Relaxed structures from a DFT study of B2H6 adsorbed on Si(100)-(2×1), with one F on each dimer atom

They can include metastable forms and reference structures, such as a clean host or a free molecule. Learned potentials proposed many of the starting structures, and made any amorphous part.

A slab (B2F8H22Si56), relaxed in r2SCAN+rVV10 with the first 32 atoms held:
88
Lattice="10.8715 0 0 0 10.8715 0 0 0 31" pbc="T T F"
H 0.805 0.805 5.004
H 6.24 0.804 5
H 1.912 1.912 5.004
H 7.35 1.914 5
H 3.523 3.523 5.004
H 8.957 3.522 5
H 4.63 4.63 5.004
H 10.068 4.632 5
H 0.804 6.24 5
H 6.241 6.241 5.004
H 7.348 7.348 5.004
H 1.914 7.35 5
H 3.522 8.957 5
H 8.959 8.959 5.004
H 4.632 10.068 5
H 10.066 10.066 5.004
Si 0 0 5.927
Si 5.436 0 5.927
Si 2.718 2.718 5.927
Si 8.154 2.718 5.927
Si 0 5.436 5.927
Si 5.436 5.436 5.927
Si 2.718 8.154 5.927
Si 8.154 8.154 5.927
Si 4.077 1.359 7.286
Si 9.513 1.359 7.286
Si 1.359 4.077 7.286
Si 6.795 4.077 7.286
Si 4.077 6.795 7.286
Si 9.513 6.795 7.286
Si 1.359 9.513 7.286
Si 6.795 9.513 7.286
Si 8.132 0.02 8.643
Si 5.455 2.698 8.643
Si 10.853 2.738 8.643
Si 8.176 5.416 8.642
Si 2.698 5.455 8.643
Si 0.02 8.132 8.643
Si 5.416 8.176 8.642
Si 2.738 10.853 8.643
Si 1.361 1.361 9.932
Si 4.075 4.075 9.931
Si 6.797 6.797 9.925
Si 9.511 9.511 9.926
Si 6.792 1.359 10.07
Si 9.516 4.077 10.07
Si 1.359 6.792 10.07
Si 4.077 9.516 10.07
Si 5.438 5.438 11.247
Si 10.87 10.87 11.249
Si 2.718 2.718 11.267
Si 8.154 8.154 11.258
Si 5.431 0.006 11.468
Si 8.155 2.718 11.457
Si 0.006 5.431 11.468
Si 2.718 8.155 11.457
Si 9.57 1.3 12.718
Si 4.016 1.42 12.745
Si 1.42 4.016 12.745
Si 6.739 4.137 12.716
Si 4.137 6.739 12.716
Si 9.458 6.849 12.727
Si 6.85 9.458 12.727
Si 1.3 9.57 12.718
Si 2.21 0.49 13.944
Si 0.491 2.21 13.944
Si 4.946 3.227 13.94
Si 3.227 4.947 13.94
Si 7.65 5.938 13.926
Si 5.938 7.65 13.926
Si 10.37 8.658 13.926
Si 8.658 10.37 13.926
F 2.622 0.011 15.417
F 0.011 2.622 15.417
F 5.424 2.817 15.415
F 2.817 5.425 15.415
F 8.035 5.545 15.431
F 5.545 8.035 15.431
F 10.762 8.271 15.431
F 8.272 10.761 15.431
H 2.731 2.733 15.933
B 2.611 2.612 17.118
H 1.837 1.836 17.569
H 3.797 2.41 17.631
H 2.406 3.798 17.631
H 4.365 4.371 17.67
B 3.601 3.605 18.157
H 3.482 3.486 19.332

A slab (B2F8H22Si56), relaxed in r2SCAN+rVV10 with the first 32 atoms held:
88
Lattice="10.8715 0 0 0 10.8715 0 0 0 31" pbc="T T F"
H 0.805 0.805 5.004
H 6.24 0.804 5
H 1.912 1.912 5.004
H 7.35 1.914 5
H 3.523 3.523 5.004
H 8.957 3.522 5
H 4.63 4.63 5.004
H 10.068 4.632 5
H 0.804 6.24 5
H 6.241 6.241 5.004
H 7.348 7.348 5.004
H 1.914 7.35 5
H 3.522 8.957 5
H 8.959 8.959 5.004
H 4.632 10.068 5
H 10.066 10.066 5.004
Si 0 0 5.927
Si 5.436 0 5.927
Si 2.718 2.718 5.927
Si 8.154 2.718 5.927
Si 0 5.436 5.927
Si 5.436 5.436 5.927
Si 2.718 8.154 5.927
Si 8.154 8.154 5.927
Si 4.077 1.359 7.286
Si 9.513 1.359 7.286
Si 1.359 4.077 7.286
Si 6.795 4.077 7.286
Si 4.077 6.795 7.286
Si 9.513 6.795 7.286
Si 1.359 9.513 7.286
Si 6.795 9.513 7.286
Si 8.131 0.02 8.642
Si 5.452 2.699 8.644
Si 10.855 2.738 8.644
Si 8.177 5.416 8.642
Si 2.698 5.453 8.644
Si 0.021 8.131 8.642
Si 5.416 8.177 8.642
Si 2.738 10.855 8.644
Si 1.364 1.365 9.937
Si 4.072 4.073 9.936
Si 6.799 6.798 9.923
Si 9.51 9.51 9.923
Si 6.79 1.359 10.069
Si 9.519 4.078 10.069
Si 1.359 6.79 10.07
Si 4.078 9.518 10.069
Si 5.44 5.439 11.243
Si 10.869 10.868 11.244
Si 2.717 2.72 11.283
Si 8.154 8.154 11.257
Si 5.431 0.006 11.47
Si 8.155 2.718 11.451
Si 0.007 5.43 11.472
Si 2.718 8.154 11.452
Si 9.568 1.298 12.709
Si 6.742 4.138 12.71
Si 4.139 6.741 12.709
Si 9.458 6.851 12.727
Si 6.85 9.458 12.727
Si 1.3 9.567 12.712
Si 4.021 1.416 12.758
Si 1.415 4.022 12.765
Si 2.203 0.487 13.938
Si 0.486 2.2 13.941
Si 4.951 3.234 13.937
Si 3.238 4.951 13.94
Si 7.649 5.938 13.924
Si 5.938 7.65 13.923
Si 10.37 8.659 13.924
Si 8.658 10.371 13.923
F 2.567 0.02 15.429
F 0.008 2.548 15.431
F 5.421 2.872 15.427
F 2.891 5.428 15.431
F 8.031 5.544 15.43
F 5.543 8.033 15.428
F 10.764 8.277 15.43
F 8.275 10.766 15.428
H 2.712 2.729 15.903
B 2.583 2.867 17.087
H 1.797 3.641 17.52
H 4.356 1.136 17.649
H 2.388 1.689 17.618
H 3.763 3.091 17.604
B 3.585 1.896 18.135
H 3.469 2.022 19.31

A slab (B2F8H22Si56), relaxed in r2SCAN+rVV10 with the first 32 atoms held:
88
Lattice="10.8715 0 0 0 10.8715 0 0 0 31" pbc="T T F"
H 0.805 0.805 5.004
H 6.24 0.804 5
H 1.912 1.912 5.004
H 7.35 1.914 5
H 3.523 3.523 5.004
H 8.957 3.522 5
H 4.63 4.63 5.004
H 10.068 4.632 5
H 0.804 6.24 5
H 6.241 6.241 5.004
H 7.348 7.348 5.004
H 1.914 7.35 5
H 3.522 8.957 5
H 8.959 8.959 5.004
H 4.632 10.068 5
H 10.066 10.066 5.004
Si 0 0 5.927
Si 5.436 0 5.927
Si 2.718 2.718 5.927
Si 8.154 2.718 5.927
Si 0 5.436 5.927
Si 5.436 5.436 5.927
Si 2.718 8.154 5.927
Si 8.154 8.154 5.927
Si 4.077 1.359 7.286
Si 9.513 1.359 7.286
Si 1.359 4.077 7.286
Si 6.795 4.077 7.286
Si 4.077 6.795 7.286
Si 9.513 6.795 7.286
Si 1.359 9.513 7.286
Si 6.795 9.513 7.286
Si 8.135 0.019 8.642
Si 5.454 2.7 8.642
Si 10.853 2.739 8.643
Si 8.175 5.417 8.643
Si 2.697 5.455 8.643
Si 0.02 8.133 8.643
Si 5.417 8.172 8.642
Si 2.736 10.853 8.642
Si 1.36 1.362 9.932
Si 4.074 4.077 9.932
Si 6.798 6.795 9.931
Si 9.512 9.51 9.931
Si 6.797 1.361 10.064
Si 9.519 4.083 10.07
Si 1.355 6.79 10.072
Si 4.073 9.509 10.064
Si 0.001 -0.001 11.255
Si 2.712 2.724 11.265
Si 5.436 5.437 11.255
Si 8.158 8.149 11.263
Si 5.434 10.87 11.446
Si 8.159 2.723 11.451
Si 0.002 5.437 11.478
Si 2.713 8.149 11.459
Si 9.569 1.31 12.718
Si 4.025 1.408 12.715
Si 6.747 4.134 12.718
Si 4.129 6.736 12.725
Si 9.458 6.852 12.749
Si 6.843 9.461 12.715
Si 1.3 9.564 12.726
Si 1.416 4.024 12.754
Si 2.225 0.493 13.922
Si 0.51 2.197 13.931
Si 4.951 3.204 13.914
Si 3.249 4.915 13.933
Si 7.634 5.947 13.929
Si 5.929 7.66 13.921
Si 10.35 8.684 13.931
Si 8.639 10.387 13.914
F 2.615 0.108 15.427
F 5.338 2.816 15.42
F 7.973 5.57 15.45
F 5.545 8.049 15.427
F 8.251 10.773 15.419
F 0.13 2.529 15.452
F 2.942 5.267 15.465
H 0.061 5.464 15.452
F 10.7 8.371 15.462
B 0.231 5.66 16.623
H 1.019 6.461 17.001
H 0.452 4.506 17.202
H 9.936 5.892 17.171
H 9.378 3.95 17.409
B 10.169 4.75 17.786
H 10.356 4.961 18.94
